Ti2Cd (I4/mmm), on the lattice of Ti2Pd
functional: DFT (PBE)
density of electronic states g(E) within roughly 0.2 eV on either side of the Fermi level: 0.950 states/eV per atom
mean Fermi speed: 2.836 10⁵ m/s

MoVC2 (No. 166)
functional: DFT (r2SCAN)
density of electronic states g(E) within roughly 0.2 eV on either side of the Fermi level: 0.549 states/eV per atom
mean Fermi speed: 5.312 10⁵ m/s

Ti2RuAl (No. 123)
functional: DFT-LDA
density of electronic states g(E) within roughly 0.2 eV on either side of the Fermi level: 0.955 states/eV per atom
mean Fermi speed: 2.448 10⁵ m/s

B2 AlPt (Pm-3m)
functional: DFT (PBE)
density of electronic states g(E) within roughly 0.2 eV on either side of the Fermi level: 0.341 states/eV per atom

Ag2Ga3 (No. 164)
functional: DFT (PBEsol)
density of electronic states g(E) within roughly 0.2 eV on either side of the Fermi level: 0.369 states/eV per atom
single-crystal elastic constant C11: 84.21 GPa
single-crystal elastic constant C12: 82.01 GPa
single-crystal elastic constant C13: 66.38 GPa
single-crystal elastic constant C33: 90.31 GPa
single-crystal elastic constant C44: -1.00 GPa

Ag2InGe (No. 123)
functional: PBE+SOC
density of electronic states g(E) within roughly 0.2 eV on either side of the Fermi level: 0.339 states/eV per atom
mean Fermi speed: 10.62 10⁵ m/s

rocksalt titanium carbide (No. 225)
functional: rev-vdW-DF2
density of electronic states g(E) within roughly 0.2 eV on either side of the Fermi level: 0.150 states/eV per atom
mean Fermi speed: 5.629 10⁵ m/s
intraband plasma frequency ω_p (isotropic average): 3.528 eV
⟨ρλ⟩ (orientational average): 23.97 10⁻¹⁶ Ω m²

LuPO3 (R-3c), on the lattice of LuBO3
functional: DFT (r2SCAN)
density of electronic states g(E) within roughly 0.2 eV on either side of the Fermi level: 0.637 states/eV per atom

VPd2 (No. 71)
functional: optB88-vdW
density of electronic states g(E) within roughly 0.2 eV on either side of the Fermi level: 0.880 states/eV per atom
mean Fermi speed: 3.836 10⁵ m/s

Ta2PtAl5 (No. 123)
functional: r2SCAN+D3(BJ)
density of electronic states g(E) within roughly 0.2 eV on either side of the Fermi level: 0.746 states/eV per atom

RuNbN2 (No. 164)
functional: DFT (PBEsol)
density of electronic states g(E) within roughly 0.2 eV on either side of the Fermi level: 0.595 states/eV per atom

ReC2 (P63/mmc)
functional: DFT (PBEsol)
density of electronic states g(E) within roughly 0.2 eV on either side of the Fermi level: 0.397 states/eV per atom
intraband plasma frequency ω_p (isotropic average): 7.271 eV
intraband plasma frequency ω_p (E ∥ ab): 7.219 eV
Drude plasma energy ħω_p along the c axis: 7.375 eV
⟨ρλ⟩ (orientational average): 6.798 10⁻¹⁶ Ω m²
basal-plane ρλ: 6.924 10⁻¹⁶ Ω m²